freestanding (111)-oriented monoclinic Hf0.5Zr0.5O2 (P21/c) thin film with a thickness of 8 cation layers, alternating Hf/Zr layers, 4 substitution(s) of 2 F for one O per 49 Å² cell on each side; one-shot HSE06 on r2SCAN+rVV10 orbitals and geometries (remark: not checked against measurements); surface formation energy (mean of both faces, relative to the crystal and free HF and H2O at 0 K) -0.7 J/m²; total energy referenced to the monoclinic (P21/c) bulk crystal and isolated HF and H2O at T = 0 K -140.0 meV per cation; substitution energy per O replaced with 2 F, relative to the clean slab, with HF as reactant and H2O as by-product (negative if exothermic) -1.549 eV; ΔIP vs. bare film (bulk VBM reference, mean of both surfaces) 2.56 eV
a free-standing (100) film of 4 cation layers cut from α-PbO2-type (Pbcn) SnO2, indexed on a 4.7 × 5.7 × 5.2 Å cell, bare; r2SCAN+rVV10 (remark: not checked against measurements); surface formation energy (mean of both faces) 2.1 J/m²; ΔE vs. bulk rutile (P42/mnm) 1044.2 meV per cation; bulk energy of the corresponding polymorph with respect to rutile (P42/mnm) 41.3 meV per cation; absolute value of the vacuum-level discontinuity across the film 0.00 eV
unsupported MgO(110) film (NaCl structure, Fm-3m, 10 cation layers), lattice relaxed parallel to the surface, original as-cut areas, both faces bare; r2SCAN+rVV10 (remark: not checked against measurements); surface formation energy (mean of both faces) 2.5 J/m²; energy relative to the bulk rock salt (Fm-3m) phase 391.6 meV per cation; absolute value of the vacuum-level discontinuity across the film 0.00 eV
unsupported (100) nanosheet comprising 6 cationic layers of orthorhombic Pca21-HfO2, polar axis along c, 3 H2O adsorbed on each surface per 25 Å² cell; HSE06 on r2SCAN+rVV10 geometries (remark: the same calculation in r2SCAN+rVV10 missed its lab check); surface formation energy (mean of both faces, relative to the crystal and free H2O at 0 K) -0.3 J/m²; reaction energy per H2O taken up by the bare film (negative if exothermic) -0.977 eV